Calculations on CaCuZnGe2 (space group I-4m2) with r²SCAN yield a shear modulus of elasticity of 46.9 GPa, a Young's modulus of 117 GPa, a Poisson's ratio of 0.25, a volumetric mass density of 5.79 g/cc, a bulk modulus of elasticity of 77.7 GPa and a universal anisotropy index A^U of 0.28.
Calculations on Sr3Cu2P4 (space group C2/m) with r²SCAN yield a shear modulus of elasticity of 32.9 GPa, a Young's modulus of 83.6 GPa, a Poisson's ratio of 0.27, a volumetric mass density of 4.39 g/cc, a bulk modulus of elasticity of 59.5 GPa and a universal anisotropy index A^U of 1.1.
Calculations on Ta4NbRu5 (space group P4/mmm) with r²SCAN yield a shear modulus of elasticity of 82.6 GPa, a Young's modulus of 223 GPa, a Poisson's ratio of 0.35, a volumetric mass density of 13.9 g/cc, a bulk modulus of elasticity of 252 GPa and a universal anisotropy index A^U of 0.23.
Calculations on CaBe13 (space group Fm-3c) with r²SCAN yield a shear modulus of elasticity of 127 GPa, a Young's modulus of 267 GPa, a Poisson's ratio of 0.05, a volumetric mass density of 1.94 g/cc, a bulk modulus of elasticity of 100 GPa and a universal anisotropy index A^U of 0.06. As measured, it has a density of 1.904 g/cm³ (X-ray density).
With r²SCAN, we obtain for Ca4O3F2 (space group C2/m) a shear modulus of elasticity of 44.9 GPa, a Young's modulus of 114 GPa, a Poisson's ratio of 0.27, a volumetric mass density of 2.98 g/cc, a bulk modulus of elasticity of 83.9 GPa and a universal anisotropy index A^U of 0.52.
Calculations on SnBiP2 (space group R-3m) with r²SCAN yield a shear modulus of elasticity of 41.4 GPa, a Young's modulus of 105 GPa, a Poisson's ratio of 0.27, a volumetric mass density of 7.05 g/cc, a bulk modulus of elasticity of 77.8 GPa and a universal anisotropy index A^U of 0.74.
Calculations on BaNd2MnS5 (space group I4/mcm) with r²SCAN yield a shear modulus of elasticity of 33.0 GPa, a Young's modulus of 84.4 GPa, a Poisson's ratio of 0.28, a volumetric mass density of 4.94 g/cc, a bulk modulus of elasticity of 63.2 GPa and a universal anisotropy index A^U of 0.09.
Calculations on Fe3Ni7 (space group C2/m) with r²SCAN yield a shear modulus of elasticity of 96.2 GPa, a Young's modulus of 250 GPa, a Poisson's ratio of 0.30, a volumetric mass density of 8.78 g/cc, a bulk modulus of elasticity of 206 GPa and a universal anisotropy index A^U of 0.93.
With r²SCAN, we obtain for PrSc3(BO3)4 (praseodymium scandium borate) (space group C2/c) a shear modulus of elasticity of 52.7 GPa, a Young's modulus of 142 GPa, a Poisson's ratio of 0.35, a volumetric mass density of 3.84 g/cc, a bulk modulus of elasticity of 150 GPa and a universal anisotropy index A^U of 1.9.
With r²SCAN, we obtain for Hf3ZrBN3 (space group Pm-3m) a shear modulus of elasticity of 175 GPa, a Young's modulus of 425 GPa, a Poisson's ratio of 0.21, a volumetric mass density of 11.5 g/cc, a bulk modulus of elasticity of 246 GPa and a universal anisotropy index A^U of 0.06.
With r²SCAN, we obtain for V2Ni9As (space group P4/mmm) a shear modulus of elasticity of 88.2 GPa, a Young's modulus of 233 GPa, a Poisson's ratio of 0.32, a volumetric mass density of 8.84 g/cc, a bulk modulus of elasticity of 218 GPa and a universal anisotropy index A^U of 0.30.
Calculations on Ti4Mo3 (space group Cm) with r²SCAN yield a shear modulus of elasticity of 52.5 GPa, a Young's modulus of 142 GPa, a Poisson's ratio of 0.35, a volumetric mass density of 7.04 g/cc, a bulk modulus of elasticity of 160 GPa and a universal anisotropy index A^U of 0.49.